[DFT (LDA)] Na2PtO2 (Immm), -2.4% biaxial strain in the (001) plane: hole effective mass (harmonic mean over directions) = 2.263 m_0, E_strain = 9.521 meV atom⁻¹, mean in-plane stress σ∥ (positive = tensile) = -4.997 GPa
[PBE+D4] Al2TeSe (R3m): hole effective mass (harmonic mean over directions) = 0.325 m_0, shear modulus (VRH average) = 17.36 GPa, VRH Young's modulus = 43.43 GPa, elastic stiffness constant C11 = 81.58 GPa, elastic stiffness constant C12 = 21.48 GPa
[DFT (PBE)] InGa3Al2N6 (Cm), +2% uniaxial strain along [010], other dimensions held: hole effective mass (harmonic mean over directions) = 0.462 m_0, E_strain = 4.456 meV atom⁻¹, uniaxial stress σ (positive in tension) = 5.856 GPa
[AM05] M'-lutetium tantalate (P2/c), +1% axial strain in the [010] direction: hole effective mass (harmonic mean over directions) = 2.215 m_0
[DFT (PBE)] Ba3SnTi2O9 (P4/mmm), +1.6% uniaxial strain along [001]: hole effective mass (harmonic mean over directions) = 1.293 m_0, E_strain = 2.149 meV atom⁻¹, uniaxial stress σ (positive in tension) = 3.255 GPa
[DFT (PBE)] Pb3Ti2SnO9 (Cm), [001]–[010] shear strain: +3%: hole effective mass (harmonic mean over directions) = 0.579 m_0
[DFT (LDA)] Na2AgBi3S6 (C2/m), ε_biax = +1% in the (001) plane (remark: doubtful): hole effective mass (harmonic mean over directions) = 0.457 m_0
[GLLB-SC] MoSeTe, two-dimensional crystal, isotropic in-plane strain of +1.2%: hole effective mass (harmonic mean over directions) = 0.586 m_0